With DFT (LDA), we obtain for layered hexagonal (held flat) GaN with Mg on 12.5% of the cation sites and Sn on 12.5% of the cation sites (stress-free, one quasi-random Ga36Mg6Sn6N48 cell) (remark: not checked against measurements) an a lattice parameter of 3.358 Å and a unit-cell edge c of 4.639 Å.
With DFT (PBEsol), we obtain for perovskite SrZrO$_3$ with 1 Al_Zr and 1 Ta_Zr substitutions in 8 formula units (stress-free P-1 structure, most stable ordering found, pseudocubic frame with a ≤ b ≤ c) (remark: not checked against measurements) a unit cell parameter a of 4.038 Å, a b of 4.039 Å, a cell parameter along the c axis of 4.048 Å, a V$_f$.u. of 66.02 Å3, an average bond angle at anions shared by neighboring octahedra of 160.3 ° and a max(abs(α − 90°), abs(β − 90°), abs(γ − 90°)) of 0.1 °.
With DFT (LDA), we obtain for (Mg, Ge) co-doped layered hexagonal AlN with 12.5% Mg and 12.5% Ge on the cation sites, layers held flat (no applied stress, one SQS realization with cell contents Al$_{36}$Mg$_6$Ge$_6$N$_{48}$) (remark: not checked against measurements) an a lattice parameter of 3.307 Å and a unit-cell edge c of 4.171 Å.
With r2SCAN+rVV10, we obtain for B1-phase AlN with B occupying 16.7% and Lu occupying 16.7% of cation sites (no applied stress, one SQS realization with cell contents Al$_{32}$B$_8$Lu$_8$N$_{48}$) (remark: not checked against measurements) an a lattice parameter of 4.229 Å.
With DFT (LDA), we obtain for perovskite KTaO3 ((110) film at +2% biaxial strain, space group Cmm2, pseudocubic axes a ≤ b) (remark: not checked against measurements) a unit cell parameter a of 3.969 Å, a b of 3.969 Å, a cell parameter along the c axis of 4.036 Å, a V$_f$.u. of 63.55 Å3, an average bond angle at anions shared by neighboring octahedra of 176.4 ° and a max(abs(α − 90°), abs(β − 90°), abs(γ − 90°)) of 2.0 °.
With DFT (LDA), we obtain for B1-phase AlN with Li occupying 16.7% and P occupying 16.7% of cation sites (no applied stress, one SQS realization with cell contents Al$_{32}$Li$_8$P$_8$N$_{48}$) (remark: not checked against measurements) an a lattice parameter of 4.021 Å.
With DFT (PBEsol), we obtain for perovskite SrZrO$_3$ with 1 Y_Zr and 1 Ta_Zr substitutions in 8 formula units (stress-free P-1 structure, most stable ordering found, pseudocubic frame with a ≤ b ≤ c) (remark: not checked against measurements) a unit cell parameter a of 4.087 Å, a b of 4.097 Å, a cell parameter along the c axis of 4.103 Å, a V$_f$.u. of 68.69 Å3, an average bond angle at anions shared by neighboring octahedra of 154.5 ° and a max(abs(α − 90°), abs(β − 90°), abs(γ − 90°)) of 0.6 °.
Calculations on zinc blende Zn0.67Mg0.33O with Ce on 2.08% of the cation sites and compensating vacancies on 2.08% of the cation sites (stress-free, one quasi-random Zn30Mg16CeO48 cell) with DFT (LDA) (remark: not checked against measurements) yield an a lattice parameter of 4.500 Å.
Calculations on B1-phase AlN with Be occupying 4.17% and Ge occupying 4.17% of cation sites (no applied stress, one SQS realization with cell contents Al$_{44}$Be$_2$Ge$_2$N$_{48}$) with DFT (PBEsol) (remark: not checked against measurements) yield an a lattice parameter of 4.045 Å.
Calculations on Ho-substituted polar orthorhombic ZrO$_2$ with Ho on 6.25% of cation sites and 1.56% of the O sites vacant to compensate it (no applied stress, one SQS realization with cell contents Zr$_{30}$Ho$_2$O$_{63}$) with DFT (PBEsol) (remark: not checked against measurements) yield an a lattice parameter of 5.267 Å, a lattice parameter b of 5.066 Å and a unit-cell edge c of 5.099 Å.
Calculations on a rutile cell of 16 TiO$_2$ formula units in which 1 Zn and 2 Ta occupy Ti sites (lowest-energy arrangement identified, zero stress, space group Cm (No. 8), axes of the ideal rutile cell with a ≤ b) with DFT (PBEsol) (remark: not checked against measurements; the rutile cell can't hold a distortion that may lower it) yield a unit cell parameter a of 4.624 Å, a b of 4.624 Å, a cell parameter along the c axis of 2.963 Å, a V$_f$.u. of 31.68 Å3 and a max(abs(α − 90°), abs(β − 90°), abs(γ − 90°)) of 0.1 °.
With DFT (PBEsol), we obtain for zinc blende GaN with Zn on 4.17% of the cation sites and Sn on 4.17% of the cation sites (stress-free, one quasi-random Ga44Zn2Sn2N48 cell) (remark: not checked against measurements) an a lattice parameter of 4.520 Å.
With DFT (LDA), we obtain for a (001)-oriented anatase TiO$_2$/SnO$_2$ superlattice (alternating layers 2 and 1 cation planes thick, no external stress, I41/amd structure, ideal anatase setting with a ≤ b) (remark: not checked against measurements) a unit cell parameter a of 3.789 Å, a b of 3.789 Å, a cell parameter along the c axis of 9.952 Å and a V$_f$.u. of 35.72 Å3.
With DFT (PBEsol), we obtain for polar orthorhombic (Pca21) Hf0.75Zr0.25O2 with Gd on 6.25% of the cation sites and compensating vacancies on 1.56% of the O sites (stress-free, one quasi-random Hf23Zr7Gd2O63 cell) (remark: not checked against measurements) an a lattice parameter of 5.253 Å, a lattice parameter b of 5.044 Å and a unit-cell edge c of 5.080 Å.
With DFT (LDA), we obtain for ZB ZnO containing yttrium dopants on 12.5% of cation sites and compensating cation vacancies at a site fraction of 6.25% (no applied stress, one SQS realization with cell contents Zn$_{39}$Y$_6$O$_{48}$) (remark: not checked against measurements) an a lattice parameter of 4.504 Å.
With DFT (LDA), we obtain for rock-salt MgO with 2 Al on Mg sites and 1 Mg vacancy in a 16-formula-unit supercell (stress-free I4/mmm structure, most stable ordering found, pseudocubic frame with a ≤ b ≤ c) (remark: not checked against measurements) a unit cell parameter a of 4.128 Å, a b of 4.135 Å, a cell parameter along the c axis of 4.135 Å and a V$_f$.u. of 17.65 Å3.